Calculated properties

formula	space group	method	powder d [pm/V]	largest d with pump and harmonic polarised alike [pm/V]	Miller ratio [pm/V]
beta-silver aluminate	-	r2SCAN	5.46	13.1	0.235
HgAl₂S₄	I4̄, #82	r2SCAN	12.9	17.7	0.167